Relaxed structures from a DFT study of these cases:
- tricarbonyl(2,3-dimethylbutadiene)ruthenium adsorbed on β-Si3N4(0001) with 6.0 Si-H and 6.0 NH per nm²
- the reaction Si-H* + Ru(dmbd)(CO)3 → Si-Ru(CO)3(dmbd·H)* (Ru(dmbd)(CO)3 = tricarbonyl(2,3-dimethylbutadiene)ruthenium) on β-Si3N4(0001) with 6.0 Si-H and 6.0 NH per nm²
- the reaction Ru(dmbd)(CO)3 → Ru(dmbd)(CO)2* + CO (Ru(dmbd)(CO)3 = tricarbonyl(2,3-dimethylbutadiene)ruthenium) on β-Si3N4(0001) with 6.0 Si-H and 6.0 NH per nm²
- the reaction N-H* + Ru(dmbd)(CO)3 → N-Ru(CO)3(dmbd·H)* (Ru(dmbd)(CO)3 = tricarbonyl(2,3-dimethylbutadiene)ruthenium) on β-Si3N4(0001) with 6.0 Si-H and 6.0 NH per nm²

They can include metastable forms and reference structures, such as a clean host or a free molecule. Learned potentials proposed many of the starting structures, and made any amorphous part.

A slab (C9H46N60O3RuSi45), relaxed in r2SCAN+rVV10 with the first 60 atoms held:
164
Lattice="13.1581 0 0 -6.5791 11.3953 0 0 0 30" pbc="T T F"
H 10.907 0.976 6
H 6.859 1.361 6
H 1.971 1.461 6
H 4.328 4.775 6
H 0.28 5.159 6
H 8.55 5.26 6
H -2.251 8.573 6
H 6.859 8.958 6
H 1.971 9.058 6
H 4.546 1.866 6.36
H -0.657 2.727 6.36
H 9.268 3.005 6.359
H -2.033 5.664 6.36
H 5.922 6.525 6.36
H 2.69 6.803 6.359
H 4.546 9.463 6.36
H -0.657 10.323 6.36
H -3.89 10.602 6.359
N 8.772 0 7.197
Si 10.487 0.212 7.197
Si 7.731 1.378 7.197
Si 1.52 2.207 7.197
N -0.203 2.392 7.197
N 4.609 2.426 7.197
N 8.752 2.779 7.197
N 2.193 3.798 7.197
Si 3.908 4.011 7.197
Si 1.152 5.177 7.197
Si 8.099 6.006 7.197
N -1.97 6.225 7.197
N 6.376 6.19 7.197
N 2.173 6.577 7.197
N -4.386 7.597 7.197
Si -2.672 7.809 7.197
Si 7.731 8.975 7.197
Si 1.52 9.804 7.197
N -0.203 9.989 7.197
N 4.609 10.023 7.197
N -4.406 10.375 7.197
N 4.386 0 8.649
N 10.985 1.02 8.649
N 1.97 1.372 8.649
N 6.782 1.406 8.649
Si 5.059 1.591 8.649
Si -1.152 2.42 8.649
Si 9.251 3.586 8.649
N -2.193 3.798 8.649
N 4.406 4.818 8.649
N 0.203 5.205 8.649
N 8.549 5.171 8.649
Si -1.52 5.39 8.649
Si 5.427 6.218 8.649
Si 2.672 7.384 8.649
N 4.386 7.597 8.649
N -2.173 8.617 8.649
N 1.97 8.969 8.649
N 6.782 9.003 8.649
Si 5.059 9.188 8.649
Si -1.152 10.017 8.649
Si -3.908 11.183 8.649
N 8.771 0.001 10.112
Si 10.488 0.202 10.094
Si 7.738 1.386 10.095
Si 1.509 2.211 10.095
N -0.219 2.394 10.104
N 4.616 2.412 10.104
N 8.759 2.792 10.104
N 2.193 3.799 10.112
Si 3.91 3.999 10.096
Si 1.161 5.185 10.094
Si 8.087 6.01 10.095
N -1.963 6.211 10.102
N 6.359 6.191 10.105
N 2.182 6.589 10.104
N -4.386 7.597 10.112
Si -2.669 7.798 10.093
Si 7.74 8.983 10.094
Si 1.508 9.809 10.092
N -0.218 9.989 10.103
N 4.615 10.01 10.104
N -4.397 10.388 10.103
N 10.961 1.023 11.533
N 1.981 1.389 11.534
N 6.792 1.39 11.535
N 4.386 4.816 11.537
N 0.213 5.191 11.534
N 8.558 5.19 11.536
N -2.186 8.612 11.533
N 1.978 8.986 11.53
N 6.792 8.985 11.532
Si 5.075 1.589 11.57
Si -1.162 2.406 11.568
Si 9.24 3.603 11.568
Si -1.503 5.389 11.565
Si 5.417 6.202 11.571
Si 2.662 7.4 11.569
Si 5.077 9.187 11.568
Si -1.158 10.001 11.57
Si -3.914 11.198 11.568
N -2.195 3.8 11.683
N 4.385 7.597 11.685
N -2.191 11.393 11.679
Si 10.475 0.255 13.007
Si 7.699 1.353 13.01
Si 1.56 2.195 13.009
N -0.146 2.367 12.951
N 4.599 2.482 12.958
N 8.698 2.745 12.954
Si 3.898 4.045 13.011
Si 1.122 5.145 13.007
Si 8.135 5.998 13.009
N 6.431 6.163 12.958
N -1.982 6.283 12.954
N 2.116 6.543 12.956
Si -2.687 7.848 13.002
Si 7.701 8.95 13.007
Si 1.564 9.797 13.002
N -0.144 9.961 12.959
N 4.603 10.09 12.951
N -4.453 10.337 12.951
N 8.771 0.004 13.161
N 2.193 3.798 13.159
N 8.77 7.598 13.157
H 4.522 1.912 13.792
H -0.603 2.683 13.796
H 9.207 2.977 13.797
H -2.149 5.687 13.755
H 5.982 6.5 13.8
H 2.652 6.753 13.788
H 4.56 9.537 13.797
H -0.591 10.361 13.776
H -3.935 10.574 13.788
H 2.036 8.993 14.15
H 10.946 1.041 14.17
H 1.998 1.394 14.172
H 6.785 1.365 14.173
H 4.366 4.835 14.172
H 0.205 5.16 14.171
H 8.592 5.199 14.171
H -2.211 8.63 14.163
H 6.778 8.969 14.16
H -0.21 8.093 15.377
O -2.319 11.271 15.441
H -1.418 6.439 15.704
H 0.511 9.52 16.131
C 0.218 8.483 16.3
C -2.526 10.489 16.262
O 7.948 7.763 16.421
H 1.136 7.922 16.503
H -2.697 5.735 16.714
C -1.689 6.151 16.718
C -4.306 8.346 16.816
H -1.005 5.355 17.029
C -0.697 8.387 17.482
Ru -2.772 9.171 17.611
C -1.592 7.296 17.68
H -0.193 10.339 18.229
C -0.756 9.442 18.458
C -2.442 7.375 18.84
H -3.222 6.626 18.914
C -3.669 10.224 18.935
H -0.799 9.205 19.513
H -2.028 7.674 19.795
O -4.161 10.842 19.762

A slab (C9H46N60O3RuSi45), relaxed in r2SCAN+rVV10 with the first 60 atoms held:
164
Lattice="13.1581 0 0 -6.5791 11.3953 0 0 0 30" pbc="T T F"
H 10.907 0.976 6
H 6.859 1.361 6
H 1.971 1.461 6
H 4.328 4.775 6
H 0.28 5.159 6
H 8.55 5.26 6
H -2.251 8.573 6
H 6.859 8.958 6
H 1.971 9.058 6
H 4.546 1.866 6.36
H -0.657 2.727 6.36
H 9.268 3.005 6.359
H -2.033 5.664 6.36
H 5.922 6.525 6.36
H 2.69 6.803 6.359
H 4.546 9.463 6.36
H -0.657 10.323 6.36
H -3.89 10.602 6.359
N 8.772 0 7.197
Si 10.487 0.212 7.197
Si 7.731 1.378 7.197
Si 1.52 2.207 7.197
N -0.203 2.392 7.197
N 4.609 2.426 7.197
N 8.752 2.779 7.197
N 2.193 3.798 7.197
Si 3.908 4.011 7.197
Si 1.152 5.177 7.197
Si 8.099 6.006 7.197
N -1.97 6.225 7.197
N 6.376 6.19 7.197
N 2.173 6.577 7.197
N -4.386 7.597 7.197
Si -2.672 7.809 7.197
Si 7.731 8.975 7.197
Si 1.52 9.804 7.197
N -0.203 9.989 7.197
N 4.609 10.023 7.197
N -4.406 10.375 7.197
N 4.386 0 8.649
N 10.985 1.02 8.649
N 1.97 1.372 8.649
N 6.782 1.406 8.649
Si 5.059 1.591 8.649
Si -1.152 2.42 8.649
Si 9.251 3.586 8.649
N -2.193 3.798 8.649
N 4.406 4.818 8.649
N 0.203 5.205 8.649
N 8.549 5.171 8.649
Si -1.52 5.39 8.649
Si 5.427 6.218 8.649
Si 2.672 7.384 8.649
N 4.386 7.597 8.649
N -2.173 8.617 8.649
N 1.97 8.969 8.649
N 6.782 9.003 8.649
Si 5.059 9.188 8.649
Si -1.152 10.017 8.649
Si -3.908 11.183 8.649
N 8.771 0.002 10.11
Si 10.486 0.204 10.092
Si 7.74 1.388 10.094
Si 1.51 2.216 10.084
N -0.219 2.401 10.106
N 4.614 2.415 10.101
N 8.762 2.793 10.105
N 2.185 3.803 10.116
Si 3.903 4.001 10.091
Si 1.147 5.187 10.13
Si 8.087 6.009 10.094
N -1.951 6.213 10.107
N 6.36 6.193 10.103
N 2.172 6.59 10.105
N -4.386 7.594 10.11
Si -2.669 7.796 10.089
Si 7.739 8.98 10.092
Si 1.511 9.809 10.092
N -0.216 9.992 10.102
N 4.613 10.013 10.099
N -4.398 10.383 10.098
N 10.956 1.029 11.529
N 2.002 1.388 11.504
N 6.792 1.388 11.533
N 4.382 4.821 11.525
N 8.556 5.189 11.535
N -2.208 8.635 11.515
N 1.989 8.99 11.529
N 6.784 8.989 11.527
Si 5.077 1.59 11.564
Si -1.159 2.407 11.571
Si 9.245 3.604 11.57
N 0.218 5.199 11.611
Si -1.498 5.405 11.587
Si 5.413 6.204 11.564
Si 2.661 7.398 11.564
Si 5.07 9.188 11.56
Si -1.159 10.005 11.564
Si -3.911 11.194 11.556
N 4.388 0 11.68
N -2.189 3.808 11.694
N 4.384 7.598 11.673
N -0.132 2.31 12.947
N 4.611 2.492 12.946
N -2.003 6.33 12.946
N -0.141 9.954 12.944
N 4.599 10.088 12.946
N -4.468 10.344 12.943
Si 10.471 0.253 12.998
Si 7.699 1.353 13.008
Si 1.578 2.184 12.971
N 8.701 2.745 12.953
Si 3.899 4.051 12.996
Si 8.124 5.998 13.003
N 6.419 6.155 12.953
N 2.143 6.543 12.958
Si -2.722 7.884 12.982
Si 7.682 8.957 13.003
Si 1.564 9.795 13.002
N 2.198 3.785 13.143
Si 1.115 5.163 13.143
N 8.77 0.004 13.16
N 8.742 7.604 13.152
H 4.566 1.939 13.792
H -0.622 2.394 13.829
H 9.213 2.975 13.795
H -2.172 5.755 13.759
H 5.96 6.467 13.799
H 2.649 6.839 13.783
H 4.525 9.525 13.783
H -0.614 10.163 13.813
H -3.928 10.547 13.774
H 2.061 1.365 14.103
H -2.297 8.718 14.123
H 10.953 1.032 14.159
H 6.787 1.371 14.174
H 4.374 4.829 14.157
H 8.577 5.204 14.168
H 2.027 9.001 14.161
H 6.767 8.981 14.168
H -1.806 4.048 14.29
C -0.069 6.831 15.297
O -0.259 7.962 15.253
C -1.648 4.272 15.354
H 0.754 3.158 15.455
H -2.414 5.006 15.627
Ru 0.352 5.082 15.623
H 9.504 1.763 15.9
H 1.056 1.56 15.953
C 2.176 5.59 15.994
C 11.261 3.016 16.141
H 9.155 3.487 16.053
C 0.538 2.456 16.308
O 3.217 5.95 16.306
C 9.807 2.686 16.404
H 12.326 0.045 16.532
C -0.918 2.182 16.529
C 11.997 0.859 17.189
H 1.059 2.777 17.211
H 10.95 0.691 17.43
H 9.609 2.549 17.47
C -0.223 5.157 17.503
H 12.579 0.766 18.112
O -0.627 5.429 18.535

A slab (C8H46N60O2RuSi45), relaxed in r2SCAN+rVV10 with the first 60 atoms held:
162
Lattice="13.1581 0 0 -6.5791 11.3953 0 0 0 30" pbc="T T F"
H 10.907 0.976 6
H 6.859 1.361 6
H 1.971 1.461 6
H 4.328 4.775 6
H 0.28 5.159 6
H 8.55 5.26 6
H -2.251 8.573 6
H 6.859 8.958 6
H 1.971 9.058 6
H 4.546 1.866 6.36
H -0.657 2.727 6.36
H 9.268 3.005 6.359
H -2.033 5.664 6.36
H 5.922 6.525 6.36
H 2.69 6.803 6.359
H 4.546 9.463 6.36
H -0.657 10.323 6.36
H -3.89 10.602 6.359
N 8.772 0 7.197
Si 10.487 0.212 7.197
Si 7.731 1.378 7.197
Si 1.52 2.207 7.197
N -0.203 2.392 7.197
N 4.609 2.426 7.197
N 8.752 2.779 7.197
N 2.193 3.798 7.197
Si 3.908 4.011 7.197
Si 1.152 5.177 7.197
Si 8.099 6.006 7.197
N -1.97 6.225 7.197
N 6.376 6.19 7.197
N 2.173 6.577 7.197
N -4.386 7.597 7.197
Si -2.672 7.809 7.197
Si 7.731 8.975 7.197
Si 1.52 9.804 7.197
N -0.203 9.989 7.197
N 4.609 10.023 7.197
N -4.406 10.375 7.197
N 4.386 0 8.649
N 10.985 1.02 8.649
N 1.97 1.372 8.649
N 6.782 1.406 8.649
Si 5.059 1.591 8.649
Si -1.152 2.42 8.649
Si 9.251 3.586 8.649
N -2.193 3.798 8.649
N 4.406 4.818 8.649
N 0.203 5.205 8.649
N 8.549 5.171 8.649
Si -1.52 5.39 8.649
Si 5.427 6.218 8.649
Si 2.672 7.384 8.649
N 4.386 7.597 8.649
N -2.173 8.617 8.649
N 1.97 8.969 8.649
N 6.782 9.003 8.649
Si 5.059 9.188 8.649
Si -1.152 10.017 8.649
Si -3.908 11.183 8.649
Si 10.487 0.201 10.093
Si 7.741 1.383 10.092
Si 1.51 2.208 10.096
N -0.218 2.39 10.102
N 4.618 2.413 10.103
N 8.761 2.79 10.104
N 2.193 3.795 10.106
Si 3.908 3.999 10.094
Si 1.162 5.18 10.09
Si 8.087 6.012 10.094
N -1.961 6.213 10.107
N 6.361 6.196 10.104
N 2.18 6.586 10.1
N -4.381 7.601 10.116
Si -2.665 7.798 10.093
Si 7.739 8.985 10.095
Si 1.505 9.804 10.094
N -0.224 9.989 10.112
N 4.61 10.009 10.102
N -4.389 10.384 10.103
N 2.191 11.39 10.109
N 10.958 1.025 11.531
N 1.983 1.382 11.53
N 6.795 1.382 11.534
N 4.38 4.82 11.529
N 0.215 5.177 11.525
N 8.559 5.189 11.532
N -2.172 8.607 11.549
N 1.951 8.971 11.535
N 6.786 8.988 11.531
Si 5.076 1.6 11.571
Si -1.159 2.404 11.568
Si 9.249 3.608 11.562
Si -1.493 5.386 11.569
Si 5.408 6.204 11.566
Si 2.656 7.388 11.571
Si 5.07 9.186 11.567
Si -1.164 10.004 11.58
Si -3.914 11.195 11.572
N 4.394 0.001 11.686
N -2.189 3.801 11.676
N 4.377 7.598 11.677
N -0.146 2.357 12.948
N 2.116 6.517 12.946
N 4.59 10.086 12.949
N -4.449 10.324 12.948
Si 10.472 0.256 13.004
Si 7.716 1.38 13
Si 1.561 2.179 13.014
N 4.617 2.495 12.954
N 8.71 2.762 12.955
Si 3.898 4.049 13.008
Si 1.123 5.116 13.002
Si 8.118 5.979 13.009
N 6.418 6.154 12.952
N -1.967 6.29 12.96
Si -2.717 7.818 12.982
Si 7.692 8.949 13.006
Si 1.585 9.791 13.013
N -0.169 10 13.042
N 8.762 0.01 13.138
N 2.199 3.779 13.145
N 8.751 7.583 13.134
H -0.372 10.899 13.484
H 4.537 1.948 13.804
H -0.601 2.655 13.801
H 9.201 3.009 13.804
H -1.961 5.757 13.82
H 5.953 6.426 13.809
H 2.566 6.796 13.81
H 4.548 9.536 13.798
H -3.893 10.511 13.777
H 0.188 5.091 14.141
H 2.069 8.978 14.135
H 10.933 1.039 14.17
H 1.99 1.373 14.169
H 6.787 1.366 14.152
H 4.358 4.843 14.167
H 8.569 5.192 14.175
H -2.464 8.637 14.227
H 6.78 8.955 14.169
H 0.266 7.381 14.403
Ru -1.177 9.45 15.172
C -1.964 11.177 15.311
C -0.082 7.63 15.414
H 1.04 10.859 15.59
O 4.219 0.815 15.656
H -0.7 6.778 15.729
H 2.192 6.027 15.86
C 1.078 7.816 16.341
C 0.484 10.181 16.259
C 1.827 6.578 16.736
C 1.369 9.065 16.73
C -1.902 8.947 16.758
H 3.14 10.229 17.036
H 0.173 10.807 17.103
H 1.158 5.883 17.256
H 2.679 6.769 17.388
C 2.533 9.489 17.572
O -2.337 8.613 17.771
H 3.185 8.665 17.858
H 2.193 9.983 18.488

A slab (C9H46N60O3RuSi45), relaxed in r2SCAN+rVV10 with the first 60 atoms held:
164
Lattice="13.1581 0 0 -6.5791 11.3953 0 0 0 30" pbc="T T F"
H 10.907 0.976 6
H 6.859 1.361 6
H 1.971 1.461 6
H 4.328 4.775 6
H 0.28 5.159 6
H 8.55 5.26 6
H -2.251 8.573 6
H 6.859 8.958 6
H 1.971 9.058 6
H 4.546 1.866 6.36
H -0.657 2.727 6.36
H 9.268 3.005 6.359
H -2.033 5.664 6.36
H 5.922 6.525 6.36
H 2.69 6.803 6.359
H 4.546 9.463 6.36
H -0.657 10.323 6.36
H -3.89 10.602 6.359
N 8.772 0 7.197
Si 10.487 0.212 7.197
Si 7.731 1.378 7.197
Si 1.52 2.207 7.197
N -0.203 2.392 7.197
N 4.609 2.426 7.197
N 8.752 2.779 7.197
N 2.193 3.798 7.197
Si 3.908 4.011 7.197
Si 1.152 5.177 7.197
Si 8.099 6.006 7.197
N -1.97 6.225 7.197
N 6.376 6.19 7.197
N 2.173 6.577 7.197
N -4.386 7.597 7.197
Si -2.672 7.809 7.197
Si 7.731 8.975 7.197
Si 1.52 9.804 7.197
N -0.203 9.989 7.197
N 4.609 10.023 7.197
N -4.406 10.375 7.197
N 4.386 0 8.649
N 10.985 1.02 8.649
N 1.97 1.372 8.649
N 6.782 1.406 8.649
Si 5.059 1.591 8.649
Si -1.152 2.42 8.649
Si 9.251 3.586 8.649
N -2.193 3.798 8.649
N 4.406 4.818 8.649
N 0.203 5.205 8.649
N 8.549 5.171 8.649
Si -1.52 5.39 8.649
Si 5.427 6.218 8.649
Si 2.672 7.384 8.649
N 4.386 7.597 8.649
N -2.173 8.617 8.649
N 1.97 8.969 8.649
N 6.782 9.003 8.649
Si 5.059 9.188 8.649
Si -1.152 10.017 8.649
Si -3.908 11.183 8.649
N 8.774 0.002 10.104
Si 10.488 0.205 10.097
Si 7.742 1.393 10.092
Si 1.505 2.211 10.093
N -0.219 2.391 10.101
N 4.613 2.414 10.101
N 8.758 2.801 10.124
N 2.19 3.799 10.111
Si 3.905 3.997 10.087
Si 1.158 5.185 10.094
Si 8.095 6.005 10.092
N -1.97 6.217 10.102
N 6.366 6.185 10.105
N 2.181 6.59 10.104
N 8.769 7.596 10.115
Si -2.672 7.807 10.09
Si 7.739 8.984 10.094
Si 1.51 9.813 10.092
N -0.218 9.988 10.1
N 4.619 10.011 10.103
N -4.402 10.39 10.105
N 10.962 1.025 11.539
N 1.981 1.391 11.532
N 6.787 1.367 11.517
N 4.382 4.821 11.52
N 0.209 5.184 11.534
N 8.583 5.196 11.547
N -2.228 8.661 11.515
N 1.984 8.99 11.53
N 6.792 8.979 11.537
Si 5.084 1.602 11.568
Si -1.164 2.412 11.567
Si 9.229 3.57 11.645
Si -1.51 5.385 11.56
Si 5.413 6.198 11.56
Si 2.661 7.404 11.566
Si 5.073 9.185 11.565
Si -1.16 10.02 11.563
Si -3.912 11.204 11.567
N 4.385 0.015 11.691
N 10.96 3.799 11.666
N 4.389 7.591 11.683
N -0.142 2.375 12.947
N -1.944 6.328 12.935
N 2.116 6.544 12.949
N -0.148 9.946 12.949
N 4.596 10.077 12.944
Si 10.475 0.249 13.011
Si 7.713 1.386 12.99
Si 1.556 2.197 13.004
N 4.622 2.518 12.952
Si 3.887 4.068 12.996
Si 1.128 5.146 12.999
Si 8.132 6.04 12.952
N 6.435 6.153 12.962
Si -2.671 7.877 12.99
Si 7.696 8.965 13.009
Si 1.562 9.81 12.999
N -4.461 10.347 12.956
N 8.771 0.017 13.14
N 8.648 2.802 13.053
N 2.191 3.798 13.155
N -4.382 7.606 13.164
H 4.543 1.954 13.79
H -0.575 2.803 13.759
H -1.418 6.083 13.764
H 5.996 6.561 13.778
H 2.622 6.776 13.794
H 4.549 9.528 13.793
H -0.58 10.351 13.77
H -3.973 10.601 13.805
H 6.736 1.276 14.103
H 4.327 4.913 14.121
H 10.984 0.96 14.195
H 2.014 1.4 14.165
H 0.217 5.167 14.169
H 8.673 5.303 14.21
H -2.202 8.643 14.161
H 2.016 9.014 14.163
H 6.787 8.957 14.177
H -2.238 4.533 14.342
H 10.968 2.783 14.573
Ru 8.574 3.687 15.045
C 10.77 3.734 15.057
C 6.611 3.602 15.267
H -2.62 6.247 15.607
O 5.616 3.459 15.813
C 8.736 2.061 15.946
H -1.008 6.935 15.865
H -0.357 2.115 16.199
C -1.604 3.867 16.307
C -1.816 6.36 16.335
O 8.786 1.079 16.53
C 8.621 4.607 16.681
H 11.226 1.825 16.892
C -1.117 2.552 16.857
C -1.307 5.056 16.874
H -2.197 6.986 17.149
O 8.639 5.165 17.679
H -0.696 2.622 17.856
H 0.297 6.017 17.907
C -0.446 5.234 18.089
H 0.088 4.337 18.389
H -1.044 5.577 18.941

A slab (C9H46N60O3RuSi45), relaxed in r2SCAN+rVV10 with the first 60 atoms held:
164
Lattice="13.1581 0 0 -6.5791 11.3953 0 0 0 30" pbc="T T F"
H 10.907 0.976 6
H 6.859 1.361 6
H 1.971 1.461 6
H 4.328 4.775 6
H 0.28 5.159 6
H 8.55 5.26 6
H -2.251 8.573 6
H 6.859 8.958 6
H 1.971 9.058 6
H 4.546 1.866 6.36
H -0.657 2.727 6.36
H 9.269 3.005 6.359
H -2.033 5.664 6.36
H 5.922 6.525 6.36
H 2.689 6.803 6.359
H 4.546 9.463 6.36
H -0.657 10.323 6.36
H -3.89 10.602 6.359
N 8.772 0 7.197
Si 10.487 0.212 7.197
Si 7.731 1.379 7.197
Si 1.52 2.207 7.197
N -0.203 2.392 7.197
N 4.609 2.426 7.197
N 8.752 2.779 7.197
N 2.193 3.798 7.197
Si 3.908 4.011 7.197
Si 1.152 5.177 7.197
Si 8.099 6.006 7.197
N -1.97 6.225 7.197
N 6.376 6.191 7.197
N 2.173 6.577 7.197
N -4.386 7.597 7.197
Si -2.672 7.809 7.197
Si 7.731 8.975 7.197
Si 1.52 9.804 7.197
N -0.203 9.989 7.197
N 4.609 10.023 7.197
N -4.406 10.375 7.197
N 4.386 0 8.649
N 10.985 1.02 8.649
N 1.97 1.372 8.649
N 6.783 1.406 8.649
Si 5.059 1.591 8.649
Si -1.152 2.42 8.649
Si 9.251 3.586 8.649
N -2.193 3.799 8.649
N 4.406 4.818 8.649
N 0.203 5.205 8.649
N 8.549 5.171 8.649
Si -1.52 5.389 8.649
Si 5.427 6.218 8.649
Si 2.672 7.384 8.649
N 4.386 7.597 8.649
N -2.173 8.617 8.649
N 1.97 8.969 8.649
N 6.782 9.003 8.649
Si 5.059 9.188 8.649
Si -1.152 10.017 8.649
Si -3.908 11.183 8.649
N 8.773 0 10.112
Si 10.489 0.201 10.095
Si 7.74 1.386 10.094
Si 1.509 2.211 10.093
N -0.219 2.392 10.104
N 4.616 2.412 10.104
N 8.761 2.792 10.104
N 2.193 3.798 10.113
Si 3.91 3.999 10.091
Si 1.161 5.184 10.092
Si 8.088 6.009 10.095
N -1.964 6.211 10.104
N 6.361 6.19 10.102
N 2.181 6.589 10.101
N -4.387 7.597 10.111
Si -2.671 7.799 10.093
Si 7.739 8.983 10.095
Si 1.51 9.808 10.094
N -0.218 9.99 10.104
N 4.616 10.009 10.104
N -4.398 10.389 10.103
N 10.965 1.018 11.536
N 1.983 1.39 11.533
N 6.793 1.386 11.534
N 4.385 4.82 11.528
N 0.213 5.184 11.53
N 8.558 5.188 11.536
N -2.199 8.621 11.53
N 1.983 8.987 11.532
N 6.791 8.986 11.534
Si 5.078 1.589 11.568
Si -1.163 2.404 11.568
Si 9.241 3.602 11.57
Si -1.503 5.39 11.57
Si 5.419 6.205 11.568
Si 2.664 7.4 11.565
Si 5.075 9.186 11.569
Si -1.16 10.001 11.569
Si -3.914 11.196 11.568
N 4.387 0 11.684
N -2.193 3.799 11.685
N 4.385 7.595 11.678
N 2.12 6.538 12.949
Si 10.476 0.247 13.01
Si 7.702 1.344 13.008
Si 1.561 2.196 13.004
N -0.144 2.364 12.953
N 4.605 2.493 12.953
N 8.697 2.74 12.953
Si 3.901 4.055 13
Si 1.122 5.148 13.001
Si 8.135 5.998 13.009
N 6.43 6.167 12.955
N -1.969 6.297 12.952
Si -2.685 7.855 13.006
Si 7.699 8.947 13.009
Si 1.563 9.789 13.008
N -0.143 9.953 12.953
N 4.602 10.081 12.956
N -4.46 10.341 12.953
N 2.195 3.798 13.17
N -4.388 7.598 13.157
N 2.193 11.392 13.159
H 4.553 1.935 13.796
H -0.601 2.691 13.795
H 9.204 2.975 13.796
H -1.986 5.757 13.807
H 5.978 6.535 13.784
H 2.676 6.731 13.772
H 4.547 9.516 13.795
H -0.609 10.217 13.811
H -3.94 10.562 13.791
H 4.373 4.854 14.148
H 10.947 1.036 14.172
H 2.006 1.4 14.174
H 6.785 1.361 14.172
H 0.195 5.149 14.152
H 8.584 5.196 14.171
H -2.224 8.652 14.162
H 2.011 8.99 14.17
H 6.786 8.964 14.171
O 4.45 7.41 15.426
H 3.114 3.304 15.752
H 1.064 3.477 15.788
O -0.109 7.478 15.757
C 3.63 7.027 16.138
C 0.823 7.097 16.303
H 4.642 3.845 16.467
C 3.651 3.448 16.689
H -0.347 4.1 16.656
C 0.621 3.613 16.774
H 3.787 2.466 17.155
H 0.441 2.623 17.206
Ru 2.29 6.466 17.367
C 2.92 4.339 17.645
C 1.499 4.406 17.695
H 4.703 5.259 18.418
C 2.4 7.969 18.534
C 3.63 5.193 18.559
H -0.132 5.472 18.606
C 0.938 5.308 18.664
O 2.471 8.833 19.281
H 3.32 5.255 19.596
H 1.332 5.333 19.673
